DFT results

Formula & Space group & Theory & Result \\
\hline
Sc3BeAl3Ge2 & P-62m & r2SCAN meta-GGA & volume 16.9 Å³/atom \\
N$_{3}$NbTi$_{2}$ & Immm & r2SCAN meta-GGA & formation energy -1.67 eV/atom \\
Br$_{4}$CaTe$_{2}$Y$_{2}$ & C2/m & r2SCAN meta-GGA & hole mass in the heaviest direction 49.58 mₑ; density-of-states mass of the holes 2.15 mₑ; holes' distance to the next band at their edge 0.49 eV; holes' least distance to the next band, among the states near their edge 0.28 eV; ratio of the heaviest to the lightest hole mass within the layers 9.3; hole mass in the lightest direction within the layers 0.29 mₑ \\
antifluorite potassium selenide & - & an independent-particle absorption spectrum (r2SCAN, shifted to HSE06's gap) & birefringence at 589 nm 0.000; refractive index at 589 nm 1.89; computed height of the onset of absorption above the band gap 0.12 eV \\
Pb2IF3 & P4/nmm & DD-RSH-CAM with spin-orbit coupling & computed band gap 3.57 eV \\
lithium trifluoroberyllate & Fmmm & HSE06 hybrid DFT & computed band gap 9.81 eV \\
SnSO4 & P21/m & HSE06 hybrid DFT & computed band gap 5.12 eV \\
Cl$_{4}$LiNaZn & Pc & r2SCAN+rVV10 & lowest optical vibration at Γ 46 cm⁻¹; highest vibration at Γ, with the longitudinal shift 409 cm⁻¹; mean frequency of the polar vibrations 156 cm⁻¹ \\
Ga2(NH2)Cl4 & P1 & r2SCAN+D4 & formation energy -1.03 eV/atom \\
Ag$_{6}$O & P$\bar{3}$m1 & r2SCAN+rVV10 & formation energy -0.01 eV/atom \\
Ga$_{3}$InSe$_{6}$ & P1 & r2SCAN meta-GGA & volume 26.5 Å³/atom \\
B$_{4}$BeLiN$_{5}$ & Cmcm & r2SCAN meta-GGA & net magnetic moment 0.00 μB/atom \\